Calculated properties

bare W(110), reaction ZrCp(NMe2)3 → Zr(C5H5)(NMe2)2* + NMe2* (ZrCp(NMe2)3 = (cyclopentadienyl)tris(dimethylamido)zirconium) at a full inhibitor layer of (dimethylamino)trimethylsilane (bound by SiMe3(NMe2) → SiC5H14N* + ½ H2; 2.0 per nm²), 1.48 nm² cell; r2SCAN+rVV10 (remark: an unconfirmed saddle; the inhibitors move aside, over an unknown barrier); reacting Zr-N distance at the transition state: 3.00 angstrom; reacting N-W distance at the transition state: 2.35 angstrom